Calculated properties

Within PET-MAD-S 1.6 (machine-learned potential), zinc-blende magnesium oxide is found to have an energy relative to the rock-salt phase of 147.9 meV atom⁻¹. hexagonal TiN (titanium nitride) [P6_3/mmc, no. 194] (initially NiAs-type) was studied in DFT-LDA (remark: doubtful: it includes the strain energy of another functional's geometry), where its energy relative to the rock-salt phase equals 261.8 meV atom⁻¹.